First-principles data

compound	space group	functional	result
CdHgAg2F8	F222	r2SCAN meta-GGA	energy above hull 23 meV/atom; cohesive energy 2.87 eV/atom; density 6.89 g/cm³; formation energy with spin-orbit coupling -1.668 eV/atom
Nb12In3Al	Pmmm	r2SCAN meta-GGA	electrons per atom (filled shells, Nb 4d) 4.3; band centre from the Fermi level (filled shells, Nb 4d) -1.78 eV; electrons per atom (filled shells, In 5s) 1.0; band centre from the Fermi level (filled shells, In 5s) -6.51 eV; electrons per atom (filled shells, In 5p) 2.3; band centre from the Fermi level (filled shells, In 5p) -2.59 eV